Calculations on Cs2Al2As2O7 (space group Imm2) with r2SCAN meta-GGA yield an elastic constant (C11) of 137 GPa, an elastic constant (C12) of 27.6 GPa, an elastic constant (C13) of 40.3 GPa, an elastic constant (C22) of 59.5 GPa, an elastic constant (C23) of 42.1 GPa and an elastic constant (C33) of 68.2 GPa. With r2SCAN meta-GGA, we obtain for orthorhombic Y₂PtZn₃ (space group Pmm2) a unscreened plasma energy of free electrons of 4.49 eV, a least unscreened plasma energy over polarisations of 4.10 eV, a lowest plasmon of 12.86 eV, a plasmonic quality −ε1/ε2 at 633 nm of 0.87, a sunlight absorbed by an opaque piece of 31 % and a daylight through a 10 nm film of 38 %. Calculations on orthorhombic Am₄O₃Br₄ (space group Pmm2) with r2SCAN+rVV10 yield a states at the Fermi level per eV per atom of its element (Am 6d) of 0.087, a states at the Fermi level per eV per atom of its element (Am 5f) of 1.49, a states at the Fermi level per eV per atom of its element (O 2p) of 0.12 and a states at the Fermi level per eV per atom of its element (Br 4p) of 0.053. Calculations on tetragonal V₂Co₉Ni (space group P4/mmm) with r2SCAN meta-GGA yield an absorption of a small sphere in water (400 to 700 nm) of 8.6 μm²/μm³ and an absorption of a small sphere in water (700 to 1350 nm) of 2.7 μm²/μm³.